According to harmonic transition-state theory on rev-vdW-DF2, Si2H6* → 2 SiH3* over Si-terminated CoSi2(111) bearing 6.3 CH2CHCH2 per nm² (slab cell with a surface area of 1.12 nm²) (remark: this method missed its lab check on clean surfaces' barriers; the surface itself rearranges; the search may have missed a lower arrangement of the layer; no saddle, and the path may rise further) has a log10 of the forward rate constant in s⁻¹ at 200 °C of -15.8, a log10 of the forward rate constant in s⁻¹ at 300 °C of -10.6, a log10 of the forward rate constant in s⁻¹ at 400 °C of -6.8 and a log10 of the reactive sticking probability at 300 °C, assuming no blocking by the layer of -22.4. According to r2SCAN+rVV10, a 6-cation-layer (01-11) free-standing slab of La2O3 in the hexagonal P-3m1 phase (2 added peroxo O on every face per 55 Å² cell, 2×1 surface cell, indices w.r.t. the 3.9 × 3.9 × 6.1 Å cell) (remark: not checked against measurements) has an effective coordination number (ECoN) of cation layer 1, counted from the surface (average of the two surfaces) of 5.6, an effective coordination number (ECoN) of cation layer 2, counted from the surface (average of the two surfaces) of 6.1 and an effective coordination number (ECoN) of cation layer 3, counted from the surface (average of the two surfaces) of 6.0. At the PBEsol level, the band of the Ge-H stretch of GeH bonded to three Si (one mode per cell) at the reacting site after the step O-H* + HfCl4 → O-HfCl3* + HCl on Si0.5Ge0.5(100) with OH on the Si atom and H on the Ge atom of every dimer, alternating sides along the row (1.2 nm² per periodic cell) (remark: one random arrangement of the alloy; the product may have lower forms) shows a harmonic vibrational frequency of 2030 cm-1. At the r2SCAN+rVV10 level, the reaction Si-Si + H2S → Si-SH + H-Si of one molecule with one Si-Si bond in hydrogenated amorphous silicon-carbon alloy (a-SiC:H) with 42 at.% H (model composition Si40C44H60) (at one 2.21 Å bond picked for a low transition state, with the attacked Si bonded to 1 H, 2 C and 1 Si, and the leaving Si to 3 C and 1 Si at angles of 88°, 100° and 115° to the bond, at the transition state) (remark: the glass is a bond-switching model; other bonds change too; the attacked bond doesn't fully break) shows a Bader charge on Si at the site of attack of 2.56 e, a partial charge (Bader) on the leaving Si of 2.55 e, a Bader charge of the sulfur from the molecule of -0.43 e and a Bader charge on the transferred H atom of -0.74 e. According to ωB97M-V//ωB97X-D3(BJ), the gas-phase protolytic ligand exchange SiH(CH3)2(N(CH3)2) + H2 → SiH2(CH3)(N(CH3)2) + CH4 has a ΔrH(298 K) of -9.5 kJ/mol, a ΔG_rxn (100 °C, 1 bar) of -15.2 kJ/mol, a ΔG_rxn (200 °C, 1 bar) of -16.1 kJ/mol, a ΔG_rxn (300 °C, 1 bar) of -16.6 kJ/mol and a ΔG_rxn (400 °C, 1 bar) of -16.8 kJ/mol. According to r2SCAN on r2SCAN+rVV10 geometries, a C atom (bonded to 3 H and N; one of 3 alike) of intact adsorbed AlH3(NMe3) on surface-hydroxylated (0001) α-Al2O3 (areal density of bridging OH = 15.3 nm⁻²) (adsorbed at a surface density of 0.73 × 10¹⁴ per cm²) has a ground-state Bader charge of C of 0.28 e, an atoms-in-molecules (AIM) charge on C with the core vacancy present and its charge counted of -0.79 e and a ΔN_Bader of the adsorbate (core-hole state minus ground state, overestimates charge transfer) of 0.08. According to transition-state theory on r2SCAN+rVV10, the etch step (*Ge)GeF3 → *GeF + GeF2(g) (GeF2 leaving; once the site has reacted with 2 HF) on Ge(111), with one H on each top Ge atom (1.25 nm² cell) (remark: this method missed its lab check on barriers) has a log₁₀ k at 25 °C (barrier crossing, k in s⁻¹) of -4.7, a log₁₀ k at 250 °C (barrier crossing, k in s⁻¹) of 3.3 and a log₁₀ k at 600 °C (barrier crossing, k in s⁻¹) of 7.5. At the LAK on r2SCAN geometries level, a Ga atom (bonded to 4 O; to 5 O without the defect; 2.25 Å from the defect) at an O vacancy (charge 0; the missing O was bonded to 3 Ga; nearest metals Ga at 1.4 Å, Ga at 1.8 Å, Ga at 2.2 Å, Ga at 2.8 Å and Ga at 3.0 Å) in amorphous Ga2O3 (remark: such values missed their lab check; a learned potential made the glass) shows a C_Q(⁷¹Ga) of 26.1 MHz. At the r2SCAN+rVV10 level, a parallel bilayer of MoSi2N4 sliding from AbBcBbA BcCaCcB to AbBcBbA CaAbAaC stacking (under a vertical pressure of 8 GPa, sites lettered from the bottom, anions in capitals) (remark: not checked against measurements) shows a cell parameter a (kept at the isolated-layer value) of 2.891 Å, a change in the potential step ΔV = V(vacuum above) − V(vacuum below) of -662.6 mV, a switchable 2D sheet polarization (half the size of the change in dipole per area normal to the plane) of 2.934 pC/m, an interlayer slip barrier of 38.20 meV per unit cell, a barrier height per unit area along the sliding path of 5.278 meV/Å^2 and a theoretical shear strength for interlayer slip of 1577 MPa. At the r2SCAN on HSE06 geometries level, a rhodium-for-gallium substitution in GaInO4Zn (space group P2/m, No. 10) (Ga and Zn ordered in rows, charge 0, spin 1, about Cs symmetry, nucleus: O with 1 Ga at 1.87 Å, 2 Zn at 1.97 to 2.25 Å and 1 Rh at 2.05 Å, 2.05 Å from the atom with the most spin, mean of 2 alike) (remark: in a test radical the isotropic part was over 25% off the all-electron value) shows an isotropic hyperfine interaction with the oxygen-17 nucleus of -33.1 MHz and an anisotropic ¹⁷O hyperfine coupling constant b (A∥ = a + 2b) of -6.47 MHz. At the PBEsol on HSE06 geometries level, a mercury-for-silicon substitution in alpha-quartz O2Si (charge -1, spin 1/2, about C2 symmetry, nucleus: Si with 4 O at 1.59 to 1.63 Å, 3.21 Å from the atom with the most spin, mean of 2 alike) shows an atomic spin population (Voronoi partitioning) of 0.002 electrons. At the BEEF-vdW on rev-vdW-DF2 geometries level, an ordered monolayer of the amine C4H11N (R-NH2 → RNH2*, R = butyl) on (111) face of bare silver (grafting density 3.97 molecules/nm², 2 per simulation cell) (remark: not checked against measurements) shows a work function of the unfunctionalized surface of 4.67 eV. At the PBEsol at r2SCAN's lattice level, Si on Hf's site next to Ti on Hf's site in monoclinic HfO2 (space group P21/c) (charge -1, C1 symmetry, local vibrational mode: the 2nd highest of 3, mainly a stretch of O-Si) (remark: its lab check passed, but had no case like this) shows a harmonic frequency of 844 cm-1. According to RPBE//rev-vdW-DF2, the reaction TaH(NH2)Cp2* → TaHCp2* + NH2* on N-terminated ε-TaN(10-11) (remark: this method puts whole depositions too far uphill; an adsorbate's ring lies on the surface, and has nearly left its metal) has a ΔEr (each adsorbed species calculated separately) of -1.40 eV. According to ωB97X-D3(BJ), the transition state of the gas-phase ligand exchange Zr(N(CH3)2)4 + BH3 → ZrH(N(CH3)2)3 + BH2N(CH3)2 (singlet path, step 2 of 2) has a length of the Zr–N bond that is cleaved in the reaction of 3.69 Å, a MBO(Zr–N) for the bond broken during the reaction of 0.00, a length of the B–H bond that is cleaved in the reaction of 2.02 Å, a MBO(B–H) for the bond broken during the reaction of 0.16, a separation of the zirconium and hydrogen atoms between which the reaction forms a bond of 1.90 Å and a Mayer bond order of the Zr–H bond formed in the reaction of 0.81. According to LC-ωPBE-D3(BJ)/SMD//B3LYP-D4, H2O2 oxidation of the Ge–Ge linkage of Ge(OH)2F-GeH3 (a molecular model of germanium) in water (3 additional explicit waters, etchant concentration 1 mol L⁻¹, via a stepwise oxidation mechanism, not the lowest route located) (remark: this method missed its lab check; ωB97M-V's barriers for Ge and SiGe are far above those from measured etch rates) has a ΔG‡ at 25 °C (maximum rise in G from the reactants or any prior minimum) of 141.1 kJ/mol.